Calculated properties

1. amorphous 2:1:3 indium-gallium-zinc oxide, Zn atom (bonded to 4 O at 1.99 to 2.06 Å), pristine structure from quench run 5: r2SCAN with semicore states (remark: such values missed their lab check; a learned potential made the glass) quadrupole coupling C_Q of ⁶⁷Zn 5.0 MHz
2. the reaction CH3OH* → CH3* + OH* on Mo(321) precovered with 2.7 CH2CHCH2 per nm², 1.11 nm² cell: harmonic transition-state theory on RPBE//rev-vdW-DF2 (remark: a structure isn't fully relaxed) log10 of the backward rate constant in s⁻¹ (300 °C, per site at unit coverages) -5.6
3. [1-100](11-25) STGB of hcp Zr: r2SCAN meta-GGA (remark: not checked against measurements; r2SCAN puts another bulk phase lower; may depend on the cell's size; the boundary is a wide layer) work of separation to the crystal's plain, relaxed faces 3.21 J/m²
4. reaction in which H<sub>2</sub>O<sub>2</sub> in water oxidizes the silicon–germanium bond of the SiGe model cluster SiH<sub>2</sub>(GeH<sub>3</sub>)-GeH<sub>3</sub>, microsolvated by 2 additional H2O, c(etchant) = 1 mol/L, oxidation in multiple steps: ωB97M-V/SMD//B3LYP-D4 (remark: this method missed its lab check; the change with temperature is unreliable; ωB97M-V's barriers for Ge and SiGe are far above those from measured etch rates) Gibbs energy barrier at 80 °C (largest rise from the reactants or any minimum reached first) 138.8 kJ/mol, log10 of the Eyring rate per bond in s⁻¹ (80 °C, 1 mol/L of etchant) -7.7
5. hydroxylated monoclinic HfO<sub>2</sub>(-111) surface (2.3 terminal OH/nm², 2.3 bridging OH/nm²), Ta atom (in C6H19N3OTa; bonded to O and 3 N, and to 2 O of the surface) of the adsorbed product of the step O-Ta(NMe2)4* + H2O → O-Ta(NMe2)3(OH)* + HNMe2 (earlier: Ta(NMe2)5 binds at O-H and loses NMe2 as HNMe2), at a coverage of 0.76/nm²: r2SCAN ΔSCF on r2SCAN+rVV10 geometries (remark: its lab check passed, but had no case like this; its calibration, in a metal, may not carry over; the product may have lower forms; less sure for a transition metal in a compound) core-level Ta 4f7/2 binding energy (from the vacuum level of the adsorbate-free surface, calibrated to one measured line) 30.62 eV
6. dissociation of adsorbed CH<sub>3</sub>OH into adsorbed CH<sub>3</sub>O and H on Ru(10-15) at an EtCp precoverage of 1.8 nm⁻², supercell area of 1.69 nm²: harmonic transition-state theory on optB88-vdW//rev-vdW-DF2 (remark: the same calculation in rev-vdW-DF2 missed its lab check on clean surfaces' barriers) log10 of the forward rate constant in s⁻¹ (200 °C) 9.3, log10 of the forward rate constant in s⁻¹ (300 °C) 10.0, log10 of the forward rate constant in s⁻¹ (400 °C) 10.4, log10 of the backward rate constant in s⁻¹ (300 °C, per site at unit coverages) 0.4
7. AlN [P6<sub>3</sub>mc], ordered alloy with carbon at a site fraction x = 1/8 on the aluminum sublattice, Al<sub>7</sub>CN<sub>8</sub> on the wurtzite lattice, uncharged Cm cell, tensile loading in the [0001] direction, other stresses held at zero: r2SCAN meta-GGA (remark: the cell distorts with no load, and only one orientation of that was followed) distance between the Al-N neighbours that the load stretches most (at 12.5% tensile strain) 2.400 Å, distance between the Al-N neighbours that the load stretches most (at 12.8% tensile strain) 2.434 Å, distance between the Al-N neighbours that the load stretches most (at 13.1% tensile strain) 2.464 Å, distance between the Al-N neighbours that the load stretches most (at 13.4% tensile strain) 2.501 Å, distance between the Al-N neighbours that the load stretches most (at 13.8% tensile strain) 2.564 Å
8. wurtzite BeO, V<sub>Be</sub>-H<sub>i</sub> complex, charge -1, Cs symmetry, local vibrational mode: the highest of 3, mainly a stretch of O-H: r2SCAN meta-GGA harmonic wavenumber 3231 cm-1, harmonic wavenumber (D in place of the defect's H) 2353 cm-1, harmonic wavenumber (¹⁸O in place of ¹⁶O at an O 1.00 Å from the defect's H) 3221 cm-1
9. amorphous InGaZnO4 of low density (4.75 g/cm³), O atom (neighbours In at 2.07 Å (which has 5 O), In at 2.12 Å (5 O), In at 2.16 Å (5 O)), defect-free, quenched sample 8, 1 eV broadening, energy scale calibrated to ZnO's measured peak: r2SCAN with half a core hole (remark: such values missed their lab check; a learned potential made the glass) onset of the O K-edge absorption (where the cross-section reaches 0.25 Mb) 531.26 eV, centroid of the O K-edge absorption (over 528 to 548 eV) 538.36 eV, peak energy of the O K-edge absorption (1st of 3 peaks) 533.0 eV, peak energy of the O K-edge absorption (2nd of 3 peaks) 534.9 eV, peak energy of the O K-edge absorption (3rd of 3 peaks) 538.7 eV
10. amorphous In-Zn mixed oxide with a molar In-to-Zn ratio of 1:3, Zn atom (with a share of the trapped electrons; neighbours O at 2.06 and 2.08 Å; H at 1.60 Å; nearest metal Zn at 2.61 Å; 1.48 Å from the defect) at an O vacancy with one H 2.5 Å away (charge -1; as H on metal; the missing O was bonded to 1 In and 3 Zn; the metals nearest to the vacant site are Zn at 1.5 Å, Zn at 1.7 Å, In at 2.1 Å, Zn at 2.1 Å and Zn at 3.1 Å): r2SCAN ΔSCF (remark: not checked against measurements; a learned potential made the glass; it may ionize in a larger cell; metals trap two of the electrons, and in HSE06 such forms are almost never as stable as charge +1; without the cell's charged background, about 0.2 eV higher per unit of positive charge) core-level Zn 2p binding-energy shift (relative to its element's mean in the defect-free film) 0.21 eV
11. adsorbate-free AlAs(001)-c(4×4)β, reaction PH3(g) → PH2* + H* (dissociative adsorption) at the two atoms of one dimer (bare As and bare As), centre dimer within its dimer block, A = 1.28 nm²: RPBE//r2SCAN+rVV10 (remark: not checked against measurements; other bonds change too) reaction energy (from the separated reactants to the product) 1.50 eV
12. 2H-MoS2 (P63/mmc) with Ti on 12.5% of the Mo sites (2.3×10²¹ cm⁻³), bulk layered crystal, periodic array of neutral dopants, at the undoped r2SCAN+rVV10 lattice, no spin-orbit coupling: r2SCAN on r2SCAN+rVV10 geometries (remark: the same calculation in HSE06 missed its lab check) optical effective mass (undoped host with as many holes in rigid bands) 1.08 m_e, unscreened plasma energy (undoped host with as many holes in rigid bands) 2.42 eV
13. Si<sub>2</sub>N<sub>2</sub>O [Cmc2<sub>1</sub>], Sc<sub>Si</sub> defect, spin-polarized, total moment 2 μB at charge state +1 and 1 μB at charge state 0: HSE06 + one-dimensional multiphonon theory (remark: from an extrapolated curve; such values missed their lab check badly, and real capture can be far faster) direct multiphonon capture cross-section at 300 K (hole capture at charge 0) 2.5e-16 cm², direct multiphonon capture cross-section at 150 K (hole capture at charge 0) 8.2e-17 cm², direct multiphonon capture cross-section at 450 K (hole capture at charge 0) 6.1e-16 cm², direct multiphonon capture coefficient at 300 K (hole capture at charge 0) 1.9e-09 cm³/s, activation energy of the capture cross-section near 300 K (hole capture at charge 0) 0.06 eV
14. monoclinic ZrO<sub>2</sub>, F<sub>O</sub>-Ga<sub>Zr</sub> complex, global-minimum configuration found for each charge state: HSE06 hybrid DFT (remark: not checked against measurements) relaxation volume (charge 0) -1.2 Å³, slope of the formation energy with tensile biaxial strain in the (001) plane (charge 0) 84 meV/%, slope of the formation energy with tensile strain under uniaxial stress along [100] (charge 0) 7 meV/%
15. Ta [Im-3m], S migration by the interstitial mechanism: r2SCAN+rVV10 on rescaled r2SCAN geometries (remark: not checked against measurements) migration barrier for diffusion in three dimensions (without zero-point energy) 1.21 eV, migration barrier for diffusion in three dimensions (with zero-point energy from r2SCAN) 1.19 eV
16. gas-phase oxidative addition Rh(EtCp)(CO) + SiH2Cl2 → Rh(SiH2Cl)(EtCp)Cl(CO): ωB97X-D3(BJ) reaction entropy at 298 K and 1 bar -187.8 J/(mol K), zero-point contribution to the reaction enthalpy 8.5 kJ/mol
17. amorphous 1:1:4 indium-gallium-zinc oxide, O atom (bonded to 1 In and 2 Zn at 1.92 to 2.06 Å), pristine structure from quench run 5: r2SCAN with semicore states (remark: such values missed their lab check; a learned potential made the glass) quadrupole coupling C_Q of ¹⁷O 3.81 MHz
18. low-cristobalite SiO<sub>2</sub>(101) carrying 4.9 single (Q³) SiOH groups per 100 Å², reaction Al-O-H* + AlMe3 → Al-O-AlMe2* + CH4 (next cycle's ligand exchange; following O-H* + AlMe3 → O-AlMe2* + CH4 and then O-AlMe2* + H2O → O-AlMe(OH)* + CH4 and then O-AlMe(OH)* + H2O → O-Al(OH)2* + CH4; the grafted Al is bonded to one O and one OH of the surface), cell area 1.63 nm²: r2SCAN+rVV10 (remark: the reference surface relaxed to a lower form; the starting fragment isn't quite the equation's) length of the new Al-O bond in the product 1.78 Å
19. surface-hydroxylated bixbyite-structured Y<sub>2</sub>O<sub>3</sub>(111) bearing 3.1 bridge-bonded OH per nm², F atom (in C2F3O2; bonded to C; one of 2 alike) of the adsorbed product of the step OH* + CF3COOH → O2CCF3* + H2O, at a coverage of 0.52/nm²: PBEsol ΔSCF on r2SCAN+rVV10 geometries (remark: not checked against measurements; the product may have lower forms) core-level F 1s binding-energy shift (relative to F bonded to C in gaseous CF3COOH) -1.41 eV
20. Al/Ru-terminated RuAl(110) with adsorbed AlH(CH<sub>3</sub>)<sub>2</sub>: RPBE//rev-vdW-DF2 (remark: the same calculation in rev-vdW-DF2 missed its lab check on binding energies; some starts fell apart, so it may be short-lived) harmonic free energy of adsorption at 10 Pa (200 °C) -0.62 eV, harmonic free energy of adsorption at 10 Pa (300 °C) -0.35 eV, harmonic free energy of adsorption at 10 Pa (400 °C) -0.09 eV
21. amorphous 3:1:1 indium-gallium-zinc oxide, O atom (neighbours In at 2.04 Å (which has 6 O), In at 2.10 Å (5 O), In at 2.10 Å (6 O); 2.81 Å from the defect) at an O vacancy holding one H (charge +1; as H on metal; the missing O was bonded to 2 In, 1 Ga and 1 Zn; nearest metals Ga at 1.7 Å, In at 2.2 Å, In at 2.3 Å, Zn at 2.7 Å and Ga at 3.2 Å): HSE06 ΔSCF on r2SCAN geometries (remark: not checked against measurements; a learned potential made the glass; includes a lasting rearrangement of the glass; without the cell's charged background, about 0.2 eV higher per unit of positive charge) core-level O 1s binding-energy shift (relative to its element's mean in the defect-free film) -0.67 eV
22. wz-AlN:Mg,W with 12.5% Mg and 4.17% W as percentages of all cation sites, unstressed, one Al<sub>40</sub>Mg<sub>6</sub>W<sub>2</sub>N<sub>48</sub> SQS, uniform polarity inversion across the flat-layer hexagonal state: r2SCAN+rVV10 (remark: this method missed its lab check; real films switch at far lower fields) intrinsic coercive field from the path's steepest slope (forward) 20.1 MV/cm, intrinsic coercive field from the path's steepest slope (backward) 20.7 MV/cm
23. the gas-phase dissociative electron attachment e⁻ + PhCF3 → C7H4F3⁻ (SMILES FC(F)(F)c1[c]cccc1) + H, parent molecule: trifluoromethylbenzene: CCSD(T)//ωB97X-D3(BJ) (remark: not checked against measurements) thermochemical threshold energy at 0 K 3.08 eV
24. diamond cubic Si [Fd-3m], S on Si's site next to Te on Si's site, net spin 0 μB at charge +2 and 1 μB at charge +1: HISS (remark: this method missed its lab check) transition level above valence band (+2/+1) 1.09 eV, transition level below conduction band (+2/+1) 0.33 eV
25. bare Rh(111), surface Rh atom (bonded to 9 Rh, and to O of the adsorbate; 0.1 Å above the adsorbate-free surface's top heavy atom; one of 3 alike) beside the adsorbed product of the step OMe* → O* + CH3* (earlier: OMe is adsorbed alone), coverage 1.01 per nm²: RPBE ΔSCF on r2SCAN+rVV10 geometries (remark: the product may have lower forms) core-level Rh 3d5/2 binding energy (from the Fermi level, calibrated to one measured line) 307.08 eV, core-level Rh 3d5/2 binding-energy shift (relative to the substrate's own line) -0.14 eV
26. In–O bond-breaking reaction of the In<sub>2</sub>O<sub>3</sub> model cluster In(OH)<sub>2</sub>(H<sub>2</sub>O)-OIn(OH)<sub>2</sub>(H<sub>2</sub>O) with HO<sub>2</sub>⁻ (O–O bond retained) in water, with 3 extra explicit water molecules and 1 M etchant, route where the new group first attaches to the metal: ωB97M-V/C-PCM//B3LYP-D4 (remark: this method missed its lab check; the change with temperature is unreliable; the metal has fewer neighbors than in many solids, so may react far more easily than its film; the metal may hold too few waters; ωB97M-V's barriers on metals are below measured ones; forms with a further bridge, which can be much lower, were left out) log10 of the Eyring rate per bond in s⁻¹ (80 °C, 1 mol/L of etchant) 6.4
27. P_In near the Al<sub>2</sub>O<sub>3</sub>/In-terminated InP(001) interface, InP side of interface 1 (upper cation-terminated (001) face, against Al<sub>2</sub>O<sub>3</sub>), 3.0 Å deep, coordinated by 4 P: r2SCAN meta-GGA (remark: one site in one model; shallow levels aren't counted; includes a wider rearrangement of the stack) stable charge with the Fermi level at the VBM of InP 2 e, stable charge with the Fermi level at the CBM of InP 0.00 e
28. monoclinic Ga<sub>2</sub>O<sub>3</sub>, Mg<sub>Ga</sub>-V<sub>Ga</sub> complex, on Ga bonded to 4 O at 1.84 Å on average and Ga bonded to 6 O at 2.00 Å on average, magnetization 2 μB per cell at charge -2 and 1 μB per cell at charge -3, not the lowest-energy form at charge -2: r2SCAN meta-GGA (remark: the pair isn't bound at some charges; an unsure charge correction; the host also self-traps holes; its two charges lie on unlike sites; such energies were too low in their lab check) vertical emission energy if radiative (hole capture at charge -3) 0.50 eV, vertical photoionization energy (hole release from charge -2) 2.15 eV
29. wurtzite GaN [P63mc], Al on Ga's site next to B on Ga's site, charge +1, spin 1/2, about Cs symmetry, nucleus: N with 1 Al at 1.89 Å and 3 Ga at 1.95 to 1.96 Å, 2.89 Å from the atom with the most spin: r2SCAN on HSE06 geometries (remark: in a test radical the isotropic part was over 25% off the all-electron value) isotropic ¹⁴N hyperfine coupling a 5.18 MHz, axial ¹⁴N hyperfine coupling b (A∥ = a + 2b) 2.70 MHz
30. amorphous In-Zn mixed oxide with a molar In-to-Zn ratio of 1:2, Zn atom (with a share of the trapped electrons; neighbours O at 1.99, 2.00 and 2.44 Å; nearest metal Zn at 2.41 Å; 1.46 Å from the defect) at an O vacancy with one H 2.9 Å away (charge -1; as H on metal; the missing O was bonded to 1 In and 3 Zn; the metals nearest to the vacant site are Zn at 1.5 Å, Zn at 1.6 Å, Zn at 1.9 Å, In at 2.7 Å and In at 2.9 Å): HSE06 on r2SCAN geometries (remark: such values missed their lab check; a learned potential made the glass; metals trap two of the electrons, and in HSE06 such forms are almost never as stable as charge +1) quadrupole coupling C_Q of ⁶⁷Zn 31.8 MHz, field-gradient asymmetry η 0.72
31. gaseous ZnCl(OCH2CF3), name: chloro(2,2,2-trifluoroethoxo)zinc: G0W0@ωB97X-D3(BJ)//ωB97X-D3(BJ) (remark: not checked against measurements) binding energy of occupied level 2 (counted from the highest, with levels of like energy grouped) 11.6 eV, binding energy of occupied level 3 (counted from the highest, with levels of like energy grouped) 11.9 eV, binding energy of occupied level 4 (counted from the highest, with levels of like energy grouped) 11.9 eV, binding energy of occupied level 5 (counted from the highest, with levels of like energy grouped) 13.3 eV, binding energy of occupied level 6 (counted from the highest, with levels of like energy grouped) 14.9 eV, binding energy of occupied level 7 (counted from the highest, with levels of like energy grouped) 15.6 eV
32. amorphous In-Ga-Zn oxide (In:Ga:Zn = 1:1:2), O atom (bonded to 1 In, 1 Ga and 2 Zn; 3.17 Å from the defect) at an O vacancy holding one H (charge -1; as H on metal; the missing O was bonded to 2 In and 2 Zn; nearest metals Zn at 1.9 Å, In at 2.1 Å, Zn at 2.7 Å, In at 3.0 Å and Ga at 3.2 Å): r2SCAN meta-GGA (remark: not checked against measurements; a learned potential made the glass; metals trap two of the electrons, and in HSE06 such forms are almost never as stable as charge +1; without the cell's charged background, about 0.2 eV higher per unit of positive charge; with the core hole its sign may differ) initial-state O 1s binding-energy shift (relative to its element's mean in the defect-free film) 0.23 eV, initial-state O 1s binding-energy shift (relative to the same atom without the defect) -0.24 eV